V3Co4Zn (P4/mmm) by r2SCAN meta-GGA -> zz component of the Co electric-field-gradient tensor in its principal axis system -0.63 ×10²¹ V/m², (V_xx − V_yy)/V_zz at the Co site 0.76, absolute value of the nuclear quadrupole coupling constant of cobalt 6.43 MHz, highest nuclear quadrupole resonance frequency of cobalt 1.29 MHz, zz component of the Zn electric-field-gradient tensor in its principal axis system 0.02 ×10²¹ V/m²
NaScSn2Cl8 (P2/m) by r²SCAN+rVV10 -> zz component of the Na electric-field-gradient tensor in its principal axis system 0.71 ×10²¹ V/m², (V_xx − V_yy)/V_zz at the Na site 0.67, absolute value of the nuclear quadrupole coupling constant of sodium 1.78 MHz, highest nuclear quadrupole resonance frequency of sodium 0.953 MHz, zz component of the Sc electric-field-gradient tensor in its principal axis system -1.29 ×10²¹ V/m², (V_xx − V_yy)/V_zz at the Sc site 0.44
Ca7Ge2NbN9 (P2_1/m) by r2SCAN meta-GGA -> zz component of the Nb electric-field-gradient tensor in its principal axis system 12.8 ×10²¹ V/m², (V_xx − V_yy)/V_zz at the Nb site 0.31, absolute value of the nuclear quadrupole coupling constant of niobium 98.7 MHz, highest nuclear quadrupole resonance frequency of niobium 16.3 MHz
Mg4Pd5Pt4 (I4/m) by r2SCAN meta-GGA -> zz component of the Mg electric-field-gradient tensor in its principal axis system -0.53 ×10²¹ V/m², (V_xx − V_yy)/V_zz at the Mg site 0.64, absolute value of the nuclear quadrupole coupling constant of magnesium 2.54 MHz, highest nuclear quadrupole resonance frequency of magnesium 0.713 MHz
BaW2O6(TeO3) (Pnma) by r2SCAN meta-GGA -> zz component of the Ba electric-field-gradient tensor in its principal axis system -5.79 ×10²¹ V/m², (V_xx − V_yy)/V_zz at the Ba site 0.81, absolute value of the nuclear quadrupole coupling constant of barium 33.0 MHz, highest nuclear quadrupole resonance frequency of barium 18.2 MHz, zz component of the Te electric-field-gradient tensor in its principal axis system -43.6 ×10²¹ V/m², (V_xx − V_yy)/V_zz at the Te site 0.29
C6H8O4Zn (P-1) by r²SCAN+rVV10 -> zz component of the Zn electric-field-gradient tensor in its principal axis system -3.47 ×10²¹ V/m², (V_xx − V_yy)/V_zz at the Zn site 0.68, absolute value of the nuclear quadrupole coupling constant of zinc 10.2 MHz, highest nuclear quadrupole resonance frequency of zinc 2.85 MHz
Sr3Zn2In2 (C2/m) by r2SCAN meta-GGA -> zz component of the Zn electric-field-gradient tensor in its principal axis system 6.42 ×10²¹ V/m², (V_xx − V_yy)/V_zz at the Zn site 0.52, absolute value of the nuclear quadrupole coupling constant of zinc 18.9 MHz, highest nuclear quadrupole resonance frequency of zinc 5.42 MHz, zz component of the In electric-field-gradient tensor in its principal axis system -12.2 ×10²¹ V/m², (V_xx − V_yy)/V_zz at the In site 0.84
Ca2MgPd3Ge4 (P-4m2) by r2SCAN meta-GGA -> zz component of the Ca electric-field-gradient tensor in its principal axis system 1.45 ×10²¹ V/m², (V_xx − V_yy)/V_zz at the Ca site 0.03, absolute value of the nuclear quadrupole coupling constant of calcium 1.43 MHz, highest nuclear quadrupole resonance frequency of calcium 0.306 MHz, zz component of the Mg electric-field-gradient tensor in its principal axis system -0.13 ×10²¹ V/m², (V_xx − V_yy)/V_zz at the Mg site 0.00
Sc2MgHfRh4 (R-3m) by r2SCAN meta-GGA -> zz component of the Sc electric-field-gradient tensor in its principal axis system 0.18 ×10²¹ V/m², (V_xx − V_yy)/V_zz at the Sc site 0.00, absolute value of the nuclear quadrupole coupling constant of scandium 0.952 MHz, highest nuclear quadrupole resonance frequency of scandium 0.204 MHz, zz component of the Mg electric-field-gradient tensor in its principal axis system 0.07 ×10²¹ V/m², (V_xx − V_yy)/V_zz at the Mg site 0.00
BaZn2Hf2O7 (I4/mmm) by r2SCAN meta-GGA -> zz component of the Ba electric-field-gradient tensor in its principal axis system -4.44 ×10²¹ V/m², (V_xx − V_yy)/V_zz at the Ba site 0.00, absolute value of the nuclear quadrupole coupling constant of barium 25.3 MHz, highest nuclear quadrupole resonance frequency of barium 12.7 MHz, zz component of the Zn electric-field-gradient tensor in its principal axis system 3.74 ×10²¹ V/m², (V_xx − V_yy)/V_zz at the Zn site 0.00
V3GaAl (C2/m) by r2SCAN meta-GGA -> zz component of the Ga electric-field-gradient tensor in its principal axis system 5.97 ×10²¹ V/m², (V_xx − V_yy)/V_zz at the Ga site 0.64, absolute value of the nuclear quadrupole coupling constant of gallium 24.7 MHz, highest nuclear quadrupole resonance frequency of gallium 13.2 MHz, zz component of the Al electric-field-gradient tensor in its principal axis system -1.86 ×10²¹ V/m², (V_xx − V_yy)/V_zz at the Al site 0.02
Sc2Sn3Bi (I4_1/amd) by r2SCAN meta-GGA -> zz component of the Sc electric-field-gradient tensor in its principal axis system -0.14 ×10²¹ V/m², (V_xx − V_yy)/V_zz at the Sc site 0.49, absolute value of the nuclear quadrupole coupling constant of scandium 0.739 MHz, highest nuclear quadrupole resonance frequency of scandium 0.154 MHz, zz component of the Bi electric-field-gradient tensor in its principal axis system -36.6 ×10²¹ V/m², (V_xx − V_yy)/V_zz at the Bi site 0.00
Ag6AsCl12 (R-3) by r²SCAN+rVV10 -> zz component of the Ag electric-field-gradient tensor in its principal axis system -3.70 ×10²¹ V/m², (V_xx − V_yy)/V_zz at the Ag site 0.76, zz component of the As electric-field-gradient tensor in its principal axis system 0.99 ×10²¹ V/m², (V_xx − V_yy)/V_zz at the As site 0.00, absolute value of the nuclear quadrupole coupling constant of arsenic 7.42 MHz, highest nuclear quadrupole resonance frequency of arsenic 3.71 MHz
Pd2AuZn3 (P4/mmm) by r2SCAN meta-GGA -> zz component of the Pd electric-field-gradient tensor in its principal axis system 3.91 ×10²¹ V/m², (V_xx − V_yy)/V_zz at the Pd site 0.00, absolute value of the nuclear quadrupole coupling constant of palladium 62.3 MHz, highest nuclear quadrupole resonance frequency of palladium 18.7 MHz
SrO2 (P42/mnm) by r2SCAN meta-GGA -> zz component of the Sr electric-field-gradient tensor in its principal axis system 9.19 ×10²¹ V/m², (V_xx − V_yy)/V_zz at the Sr site 0.61, absolute value of the nuclear quadrupole coupling constant of strontium 67.8 MHz, highest nuclear quadrupole resonance frequency of strontium 10.9 MHz, zz component of the O electric-field-gradient tensor in its principal axis system 29.2 ×10²¹ V/m², (V_xx − V_yy)/V_zz at the O site 0.05
Nb5Ga2Al (I4/mcm) by r2SCAN meta-GGA -> zz component of the Ga electric-field-gradient tensor in its principal axis system -4.93 ×10²¹ V/m², (V_xx − V_yy)/V_zz at the Ga site 0.40, absolute value of the nuclear quadrupole coupling constant of gallium 20.4 MHz, highest nuclear quadrupole resonance frequency of gallium 10.5 MHz, zz component of the Al electric-field-gradient tensor in its principal axis system 0.27 ×10²¹ V/m², (V_xx − V_yy)/V_zz at the Al site 0.00